In$_{4}$Ga$_{2}$As$_{3}$Sb$_{3}$ (Amm2), strained +2.25% in shear between [100] and [010] / PBEsol / density of states within about 0.4 eV of the Fermi energy 0.316 states/eV per atom / elastic strain energy 1.229 meV atom⁻¹ / shear stress component 0.742 GPa
Mn$_{2}$PBr (P3m1), in the Mn$_{2}$PI lattice / LDA / Fermi-surface average of v$_{F}$ 1.673 10⁵ m/s / largest local magnetic moment (spin contribution) 4.050 Bohr magnetons
LaScCO (R3m), in the LaLuCO lattice / PBEsol / calculated VBM–CBM gap 0.00 eV
alpha-quartz SiO$_{2}$, uniaxial ε_[0001] = +2.4%, ε$_{⊥}$ = 0 / Tersoff (force field) / elastic strain energy 2.543 meV atom⁻¹ / σ$_{uniaxial}$ (tensile > 0) 2.514 GPa
ZrSnSe4 (P-3m1) / PBE+D3(BJ) (remark: doubtful: the gap is so narrow that the bands may be inverted) / electron effective mass 0.43 m0
TbYAl$_{4}$ (P6/mmm) / MACE-MPA-0 (machine-learned potential) / cell volume per atom 20.9 A^3/atom
Ba$_{3}$HfTi$_{2}$O$_{9}$ (Pmm2), -0.8% strain applied along the [010] axis / r2SCAN / longest O bond length in the first coordination shell 2.092 Å / average transverse strain 0.242 %
zinc-blende HfC (F-43m) / LDA / bulk elastic modulus 178 GPa [lab value: HfC (Fm-3m): bulk modulus 241 GPa (298 K)]
MoSe$_{2}$, sheet, ε$_{biax}$ = -1.5% in plane / GFN1-xTB (tight binding) / elastic strain energy 4.400 meV atom⁻¹ / mean in-plane 2D stress (positive = tensile) -1.482 N/m
Fe$_{4}$Co$_{3}$Mn (Cmmm) / PBE / density of states within about 0.2 eV of the Fermi energy 0.603 states/eV per atom / spin polarisation in the vicinity of the Fermi level 10.58 % / largest local magnetic moment (spin contribution) 2.671 Bohr magnetons
Cd4SSeTe2 (P3m1) / GW (G₀W₀@PBE) / calculated minimum direct band gap 0.710 eV
MgZn5O6 (Cm), -1% uniaxial strain along [100] / HSE06@PBE / calculated minimum direct band gap 2.949 eV
cubic BaTiO$_{3}$ (Pm$\bar{3}$m), -2% strain applied along the [001] axis / GLLB-SC / calculated minimum direct band gap 3.816 eV [lab value: unstrained BaTiO3 (Pm-3m): band gap 3.41 eV (thermal gap from high-temperature equilibrium conductivity (above 600 C), conductivity minimum vs PO2)]
Ba2FeNbO6 (P4/mmm), -1% biaxial strain in the (110) plane / PBEsol (remark: not the ground state) / total magnetic moment per atom 0.38 μ_B/atom
Ni$_{3}$Al$_{4}$ (C2/m), biaxial ε$_{∥}$ = -2.4%, (100) plane / PET-OMAD-S (machine-learned potential) / elastic strain energy 8.418 meV atom⁻¹ / average in-plane stress (tensile positive) -3.824 GPa
SnZnS$_{2}$ (P$\bar{6}$m2) / r²SCANh / calculated VBM–CBM gap 1.20 eV
Ni$_{2}$AuSn (Fm$\bar{3}$m) / PBEsol / density of states within about 0.2 eV of the Fermi energy 0.525 states/eV per atom / Fermi-surface average of v$_{F}$ 6.673 10⁵ m/s
BiRuO$_{3}$ (R3c), +1.5% biaxial (0001) strain at constant perpendicular cell length / MACE-MPA-0 (machine-learned potential) / elastic strain energy 6.134 meV atom⁻¹ / average in-plane stress (tensile positive) 4.900 GPa
MgAg$_{2}$SiS$_{4}$ (I$\bar{4}$), biaxial ε$_{∥}$ = +1.5%, (001) plane / PBE+D3(BJ) / calculated VBM–CBM gap 1.78 eV
CO$_{2}$-V / MACE-MPA-0+D3(BJ) (machine-learned potential) / formation energy -1.11 eV/atom
Ba$_{2}$MnVO$_{6}$ (Pmm2) / PBEsol / mass per unit volume 6.552 g/cm3 / average nearest-neighbor distance ⟨d$_{NN}$⟩ 2.049 Å / unit-cell edge length a 3.915 Å / unit-cell edge length b 7.723 Å / length of lattice vector c 3.994 Å / average distance from the Mn site to its 6 nearest neighbors 1.989 Å
In2GaP3 (Imm2), -2.4% uniaxial strain along [001] / r2SCAN / longest Ga bond length in the first coordination shell 2.406 Å
MoW3S6Se2 (Cm), +0.8% uniaxial strain along [001] / PET-OMAD-S+D3(BJ) (machine-learned potential) / cell volume per atom 17.1 A^3/atom
ordered Cd$_{0.4}$Zn$_{0.6}$O (Immm), external pressure of 4 GPa / PET-OMat-S (machine-learned potential) / cell volume per atom 11.8 A^3/atom
VBr$_{3}$, sheet / PBE / largest local magnetic moment (spin contribution) 1.822 Bohr magnetons
ordered Sn$_{0.2}$Si$_{0.8}$C (P3m1), +1% strain applied along the [1$\bar{1}$00] axis / GFN1-xTB (tight binding) (remark: doubtful) / electron effective mass 0.75 m0
H2SO3 (P1), on the lattice of H2SeO3 / r²SCAN+D3(BJ) (remark: doubtful) / hole effective mass m$_{h}$* harmonically averaged over directions 3.911 m0
wurtzite Si$_{0.5}$Ge$_{0.5}$ (P6$_{3}$mc) / PBEsol / cell volume per atom 21.2 A^3/atom
HfZrTi$_{2}$O$_{8}$ (Pmm2), +3.6% strain applied along the [001] axis / HSE06+D3(BJ)-ATM / calculated minimum direct band gap 3.840 eV
sigma-phase Ta$_{2}$Al, external pressure of 2.5 GPa / revTPSS / density of states within about 0.4 eV of the Fermi energy 0.619 states/eV per atom
kyawthuite (BiSbO4) (C2/c), +1.2% shear strain between [010] and [001] / PBEsol+D3(BJ) / elastic strain energy 0.553 meV atom⁻¹ / shear stress component 1.152 GPa
Ga$_{4}$Al$_{2}$P$_{3}$As$_{3}$ (P3m1), -0.5% strain applied along the [11$\bar{2}$0] axis / HSE06@PBE / calculated minimum direct band gap 1.599 eV